Computed values

Within r²SCAN+DMFT at 600 K with no U on the anions, Ni2TiO4 (Fd-3m) is found to have a threshold energy hν for an absorption coefficient of 5 per μm (insulator, DMFT) of 3.7 eV, a fraction of incident solar energy absorbed by the 200 nm insulating layer in DMFT of 1 %, an optical absorption coefficient α at λ = 633 nm (DMFT) of 0.0 per μm, a reflectivity at 633 nm (DMFT) of 14 % and an energy gap of the paramagnetic state in the DFT+DMFT calculation of optical properties of 3.5 eV. Within r²SCAN+DMFT at 600 K with no U on the anions, GaVO3 (P63/mmc) is found to have a threshold energy hν for an absorption coefficient of 5 per μm (insulator, DMFT) of 3.7 eV, a solar-weighted absorptance of a 200 nm layer from dynamical mean-field theory of 13.7 %, an optical absorption coefficient α at λ = 633 nm (DMFT) of 0.8 per μm and a reflectivity at 633 nm (DMFT) of 14 %. CsGdCoO3 (Cmcm) was studied in PBEsol+DMFT at 600 K with no U on the anions, where its threshold energy hν for an absorption coefficient of 5 per μm (insulator, DMFT) equals 3.3 eV, its optical absorption coefficient α at λ = 633 nm (DMFT) equals 0.0 per μm, its reflectivity at 633 nm (DMFT) equals 12 %, its energy gap of the paramagnetic state in the DFT+DMFT calculation of optical properties equals 2.1 eV and its fraction of incident solar energy absorbed by the 200 nm insulating layer in DMFT equals 8 %. NiGe(BO3)2 (R-3) was studied in r²SCAN+DMFT at 600 K with no U on the anions, where its threshold energy hν for an absorption coefficient of 5 per μm (insulator, DMFT) equals 5.1 eV, its solar-weighted absorptance of a 200 nm layer from dynamical mean-field theory equals 0.0 %, its optical absorption coefficient α at λ = 633 nm (DMFT) equals 0.0 per μm, its reflectivity at 633 nm (DMFT) equals 10 % and its energy gap of the paramagnetic state in the DFT+DMFT calculation of optical properties equals 4.4 eV.